[PET-OMat-S (machine-learned potential)] MoAs (P63/mmc): cell volume per atom = 16.3 Å³/atom